NbW2MoS8 [Pmm2], +2% biaxial strain in the (010) plane by PBE+D3(BJ) → distance from sulfur to the furthest atom in its first coordination sphere 2.469 Å, (010) out-of-plane strain -0.491 %
monoclinic Pt2Co2SiGe3 [Pm] by revTPSS → average volume per atom 14.0 Å3/atom